Computed values

According to r2SCAN+SOC, 4H-Ag has a density of states within about 0.4 eV of the Fermi energy of 0.265 states/eV per atom.
At the LDA level, neutral C_i in rhombohedral Y8CP3Se3 [R-3m, rhombohedral] (30-atom supercell) shows a density of states within about 0.4 eV of the Fermi energy of 0.433 states/eV per atom.
At the PBEsol level, As_Si in orthorhombic Sc2SiS [Cmcm, orthorhombic] (site fraction 1/8) shows a density of states within about 0.4 eV of the Fermi energy of 0.500 states/eV per atom.
According to LDA, Co substituting for Ni (site 1 of 2) in Ni6AgIn4Bi [Imm2] (1 in 18) has a density of states within about 0.4 eV of the Fermi energy of 0.615 states/eV per atom.
At the HSE12s level, orthorhombic Ba4BiTeO [Cmcm, orthorhombic] shows a density of states within about 0.4 eV of the Fermi energy of 0.619 states/eV per atom.
At the r2SCAN+SOC level, In_Sn in hexagonal Ti4C2GeSn [P-6m2, hexagonal] (site fraction 1/4) shows a density of states within about 0.4 eV of the Fermi energy of 0.406 states/eV per atom.
At the LDA level, Zr_Sc in tetragonal ScMnRh2 [P4/mmm, tetragonal] (site fraction 1/8) shows a density of states within about 0.4 eV of the Fermi energy of 0.520 states/eV per atom, a spin polarization P close to the Fermi level of 39.13 %, a M_tot per cell of 34.98 μ_B and a highest spin magnetic moment among all atomic sites of 3.765 μ_B.
At the HISS level, L10 AuCu shows a density of states within about 0.4 eV of the Fermi energy of 0.220 states/eV per atom.
According to r2SCAN+SOC, neutral Ir_Ag in rhombohedral Sc4Ir3Ag [R-3m, rhombohedral] (32-atom supercell) has a density of states within about 0.4 eV of the Fermi energy of 0.423 states/eV per atom.
According to PBEsol, neutral v_C (site 2 of 4) in rhombohedral Hf2Zr5C7 [R-3m, rhombohedral] (42-atom supercell) has a density of states within about 0.4 eV of the Fermi energy of 0.181 states/eV per atom.
According to HSE06, neutral v_Sn (site 5 of 5) in monoclinic Sn5Ge4Si [Cm, monoclinic] (30-atom supercell) has a density of states within about 0.4 eV of the Fermi energy of 0.218 states/eV per atom.
At the r2SCAN+D3(BJ)-ATM+SOC level, a neutral F interstitial in Cs2BiF6 [P-3m1] (27-atom cell) (remark: doubtful: the average over energy may be far from the value at the Fermi level itself, and can even change the other way) shows a density of states within about 0.4 eV of the Fermi energy of 0.173 states/eV per atom.